r2SCAN predicts that C incorporated on the O sublattice next to interstitial Cu in alpha-quartz O2Si (spin magnetic moments of 1 and 0 μB in charge states -2 and -3, respectively, metastable in charge state -2) (remark: one charge is never the lowest (negative U); an unsure charge correction) has a ΔQ (-2/-3) of 1.83 amu^½ Å and a max. atomic displacement, -2/-3 of 0.10 Å.
r2SCAN gives Zn incorporated on the Al sublattice next to interstitial H in α-Al2O3 (M_tot = 2 μ_B at q = +2, M_tot = 1 μ_B at q = +1) (remark: it has rearranged away from the named sites; one charge would lose its carrier to a band) a ΔQ (+2/+1) of 8.46 amu^½ Å and a max. atomic displacement, +2/+1 of 1.01 Å.
HISS gives a Ti vacancy in anatase O2Ti (spin magnetic moments of 2 and 1 μB in charge states 0 and -1, respectively, metastable in charge state 0) (remark: one charge is never the lowest (negative U)) a ΔQ (0/-1) of 8.21 amu^½ Å and a max. atomic displacement, 0/-1 of 1.43 Å.
HSE06 predicts that an O vacancy near the interface of amorphous La2O3 on amorphous SiO2 (0.3 Å into the amorphous SiO2 from interface 1, at a site bonded to 2 La + 1 Si) (remark: one site in one model; not converged with the cell's size; this method missed its lab check; includes rebonding) has a ΔQ (+2/0) of 21.5 amu^½ Å.
HSE06 predicts that B on the N site in BN (space group F-43m, no. 216) (M_tot = 0 μ_B at q = +2, M_tot = 1 μ_B at q = +1) (remark: the spin is unsure) has a ΔQ (+2/+1) of 0.91 amu^½ Å and a max. atomic displacement, +2/+1 of 0.21 Å.
r2SCAN predicts that Y on Zr's site next to interstitial H in HfZrO4 (space group Pc) (net spin 1 μB at charge -1 and 0 μB at charge -2, in a metastable form at charge -1) (remark: one charge is never the lowest (negative U)) has a ΔQ (-1/-2) of 5.14 amu^½ Å and a max. atomic displacement, -1/-2 of 0.57 Å.
r2SCAN predicts that C incorporated on the O sublattice next to Si incorporated on the Hf sublattice in monoclinic HfO2 (O site with Hf coordination number 3 and average bond distance 2.08 Å, supercell moment 1 μB for charge +3, 0 μB for charge +2) (remark: it has rearranged away from the named sites) has a ΔQ (+3/+2) of 2.64 amu^½ Å and a max. atomic displacement, +3/+2 of 0.26 Å.
HISS gives Be incorporated on the Al sublattice next to interstitial H in wurtzite AlN (M_tot = 1 μ_B at q = -1, M_tot = 0 μ_B at q = -2) (remark: one charge is never the lowest (negative U); the pair isn't bound at some charges) a ΔQ (-1/-2) of 1.53 amu^½ Å and a max. atomic displacement, -1/-2 of 0.34 Å.
HSE06 gives interstitial H close to the interface of HfO2 on the In-terminated (001) surface of InAs (4.7 Å into the amorphous HfO2 from interface 2, the lower cation-terminated (001) face of InAs against HfO2, bonded to 1 O at charge +1, bonded to 2 Hf at charge -1) (remark: one site in one model; one charge is only metastable; this method missed its lab check; includes rebonding) a ΔQ (+1/-1) of 14.6 amu^½ Å.
r2SCAN predicts that B incorporated on the Ga sublattice next to Fe incorporated on the Ga sublattice in wurtzite GaN (space group P6_3mc, no. 186) (M_tot = 5 μ_B at q = 0, M_tot = 4 μ_B at q = -1) has a ΔQ (0/-1) of 0.98 amu^½ Å and a max. atomic displacement, 0/-1 of 0.08 Å.
DD-r²SCAN gives Au on a lattice site next to Se on a lattice site in c-Si (M_tot = 1 μ_B at q = 0, M_tot = 0 μ_B at q = -1) a ΔQ (0/-1) of 2.20 amu^½ Å and a max. atomic displacement, 0/-1 of 0.11 Å.
r2SCAN predicts that a Si vacancy next to interstitial H in β-N4Si3 (M_tot = 1 μ_B at q = 0, M_tot = 0 μ_B at q = -1) has a ΔQ (0/-1) of 0.92 amu^½ Å and a max. atomic displacement, 0/-1 of 0.09 Å.